With DFT-PBEsol, we obtain for bromine atoms randomly occupying molybdenum lattice sites in molybdenum in Im$\bar{3}$m, No. 229 (3.0 defects per 100 lattice sites) a crystal density of 10.4 g/cm³ and a (V − V$_{perfect}$)/V$_{perfect}$ at equal number of lattice sites (uncertainty ≥ 0.5 pp) of 0.2 %. Calculations on a Ga atom (bonded to 4 O; 2.31 Å from the defect) at interstitial H (charge -1; as a hydroxyl; nearest metals Ga at 2.3 Å, Ga at 2.5 Å, Ga at 2.6 Å, Ga at 2.7 Å and Ga at 2.7 Å) in amorphous In-Ga oxide (In:Ga = 1:5) with HSE06 on r²SCAN geometries (remark: such values missed their lab check; a learned potential made the glass; metals trap two of the electrons, and in HSE06 such forms are almost never as stable as charge +1; includes a lasting rearrangement of the glass) yield a nuclear quadrupole coupling constant C_Q of ⁷¹Ga of -23.3 MHz. With DD-PBE0 on HSE06 geometries, we obtain for a C–vacancy defect pair (C$_\text{B}$–V$_\text{B}$) in h-boron nitride in P6$_{3}$/mmc, No. 194 (at the measured lattice, charge -1, spin 1/2, about Cs symmetry, nucleus: N with 2 B at 1.38 to 1.40 Å, 2.52 Å from the atom with the most spin) an isotropic ¹⁴N hfcc of 98.1 MHz, a dipolar hyperfine coupling T of ¹⁴N (A∥ = A$_{iso}$ + 2T) of 21.4 MHz, a ¹⁴N quadrupole coupling constant e²qQ/h of -0.84 MHz and an integrated spin magnetization in the atom's Voronoi volume of 0.434 electrons. With RPBE//rev-vdW-DF2, we obtain for Al(CH$_{3}$)$_{2}$Cl* → Al(CH$_{3}$)Cl* + CH$_{3}$* over RhAl(110) terminated by Al and Rh, PF$_{3}$ precoverage 3.0 nm⁻² (A = 1.01 nm²) a transition-state energy referenced to the vapor-phase reactant of 0.32 eV and a transition-state destabilisation relative to the clean surface, both energies referenced to the gas (positive = less stable) of 0.86 eV. With HSE06 on r²SCAN+rVV10 geometries, we obtain for the SeMoS/SMoSe bilayer of Janus MoSSe in the AbA BcB configuration (layers pressed together at 2 GPa, registry given from bottom to top, anions as capital letters) (remark: not checked against measurements) a VB splitting at K (top two bands) of 96 meV and a ⟨φ⟩_top − ⟨φ⟩_bottom (layer averages of the electrostatic potential at the atoms) of -89.0 mV. With binary-encounter-Bethe (BEB) theory on G0W0 levels//ωB97X-D3(BJ), we obtain for gaseous PtMe2(PMe3) (name: dimethyl(trimethylphosphine)platinum) (remark: not checked against measurements) a ⟨σ$_{ion}$ v⟩ for Maxwellian electrons at kT_e = 2 eV of 1.7e-15 m³/s, a ⟨σ$_{ion}$ v⟩ for Maxwellian electrons at kT_e = 3 eV of 1e-14 m³/s, a ⟨σ$_{ion}$ v⟩ for Maxwellian electrons at kT_e = 5 eV of 5.3e-14 m³/s and a ⟨σ$_{ion}$ v⟩ for Maxwellian electrons at kT_e = 10 eV of 2.4e-13 m³/s. With rev-vdW-DF2//r²SCAN+rVV10, we obtain for the etch step (*C)3Si• + FNO(g) → (*C)3SiF + NO(g) (the dangling bond taking F from FNO) on H-terminated 4H-SiC(0001) (one H per surface Si atom) (in-plane cell area of 0.98 nm²) (remark: r2SCAN+rVV10 missed its lab check on barriers; no saddle was found; on the hexagonally stacked one of this polytype's two terraces; semilocal DFT tends to lower or remove radicals' barriers) an overall energy barrier (largest increase from any state to a subsequent one, including desorption) of 0.10 eV. With r²SCAN+rVV10 with HSE06 band edges, we obtain for a Ru atom occupying a Pb lattice site in rock-salt lead monoselenide (remark: such peaks were too low in GaN; this method missed its lab check on levels) an E$_{em}$ (radiative h⁺ capture, initial charge 0) of 0.35 eV. Calculations on a vacancy–H defect pair (V$_\text{N}$–H$_\text{i}$) in beta-trisilicon tetranitride in P6$_{3}$/m, No. 176 (N site, CN = 3 (Si), d$_{avg}$ = 1.73 Å, M = 1 μB (q = +1), 0 μB (q = 0), metastable at q = 0) with DFT (r2SCAN) (remark: one charge is never the lowest (negative U); this method missed its lab check) yield a charge-state transition level (+/0) referenced to the VBM of 1.28 eV and a charge-state transition level (+/0) under the CBM of 3.71 eV. Calculations on the aqueous cleavage of the Zn-O bond of Zn(OH)(H$_{2}$O)$_{2}$-OIn(OH)$_{2}$(H$_{2}$O) (a cluster model of an oxide of In, Ga, Zn or Sn, such as IGZO or ITO) by oxalic acid (plus 3 explicit H2O, etchant conc. 1 M, route beginning with attachment of the incoming group to the metal) with ωB97M-V/SMD//B3LYP-D4 (remark: this method missed its lab check; the metal has fewer neighbors than in many solids, so may react far more easily than its film; the metal may hold too few waters; ωB97M-V's barriers on metals are below measured ones; forms with a further bridge, which can be much lower, were left out) yield a ΔG‡(25 °C, largest rise from reactants or any earlier minimum) of 31.6 kJ/mol and a log₁₀(k$_{TST}$/s⁻¹) per bond (25 °C, [etchant] = 1 M) of 7.2. With hybrid DFT (HSE06), we obtain for Si on Al's site next to a vacancy of As in zinc-blende AlAs in F-43m (in its lowest form at each charge) (remark: the pair may not be bound; not checked against measurements) a formation enthalpy change ΔH$_{f}$ of the defect (q = +2, E$_{F}$ = E$_{VBM}$) at -1.5% hydrostatic volumetric strain of -6 meV, a formation enthalpy change ΔH$_{f}$ of the defect (q = +2, E$_{F}$ = E$_{VBM}$) at +1.5% hydrostatic volumetric strain of -8 meV, a ΔE$_{f}$ at +2% biaxial strain in the (001) plane, lowest-energy defect orientation, q = +2, E$_{F}$ = E$_{VBM}$ of 208 meV, a strain-induced shift in formation energy for the lowest-energy defect orientation, uniaxial stress along [110], -1% strain, q = +2, E$_{F}$ = E$_{VBM}$ of 117 meV and a strain-induced shift in formation energy for the lowest-energy defect orientation, uniaxial stress along [110], +1% strain, q = +2, E$_{F}$ = E$_{VBM}$ of 53 meV. Calculations on the band of the antisymmetric N-C stretch of CH3 bonded to N (mixed with the rock of CH3 bonded to N; the higher in wavenumber of 2 such; 2 modes per cell) at the reacting site after the step O-Mo(NMe2)3* → O-MoH(NMe2)2* + MeN=CH2 (earlier: Mo(NMe2)4 binds at O-H and loses NMe2 as HNMe2) on α-cristobalite SiO2(101) with 4.9 single silanols per nm² (1.6 nm² cell) with r²SCAN+rVV10 (remark: the product may have lower forms) yield an average interatomic distance in the bonds that stretch of 1.456 Å, a Cartesian force constant of the bonded pair projected onto the bond axis of 18.7 eV/Å² and a participation of the named motion in the band of 67 %. With r²SCAN with semicore states, we obtain for a Zn atom (bonded to 4 O at 1.91 to 2.05 Å) in amorphous oxide of Ga and Zn in the atomic ratio 5:1 (non-defective cell, melt-quench realization 6) (remark: such values missed their lab check; a learned potential made the glass) a QCC C_Q for Zn-67 of 20.8 MHz. Calculations on a Zr atom (bonded to 5 O at 2.06 to 2.33 Å and 2 N at 2.09 to 2.73 Å; bonded to the added N; 2.7 Å into the amorphous ZrO2 from the electrode's outer plane) at N on O's site (2.0 Å into the amorphous ZrO2 from the electrode's outer plane) in a stack of TiN(001)/a-ZrO$_{2}$/TiN(001) stack with 5.2 extra O atoms per nm² with r²SCAN ΔSCF (remark: atoms' shifts narrowly missed their lab check; one small model of the interface; the shift's zero is unsure by a few tenths of an eV) yield a Zr 3d core-level shift (CLS) referenced to the average binding energy 3 to 5.5 Å from the metal in amorphous ZrO$_{2}$ with the defect absent of -0.27 eV. With DFT (r2SCAN), we obtain for a Ga atom (bonded to 5 O; 3.98 Å from the defect) at interstitial H (charge +1; as a hydroxyl; nearest metals In at 2.6 Å, In at 2.6 Å, In at 2.6 Å, In at 2.8 Å and In at 3.2 Å) in amorphous oxide of In and Ga in the atomic ratio 3:1 (remark: not checked against measurements; a learned potential made the glass; includes a lasting rearrangement of the glass; without the cell's charged background, about 0.2 eV higher per unit of positive charge; with the core hole its sign may differ) an initial-state ΔBE(Ga 1s) vs. the Ga mean in the defect-free film of 0.24 eV and an initial-state chemical shift of the Ga 1s XPS binding energy from the same atom's defect-free value of 0.07 eV. Calculations on the etch reaction NiF2(s) + HNMe2(g) → NiF(NMe2)(g) + HF(g) of bulk NiF2 in P42/mnm with rev-vdW-DF2//r²SCAN+rVV10 (remark: only r2SCAN+rVV10 has a lab check's verdict) yield an energy change of the overall reaction per etched atom of 2.44 eV.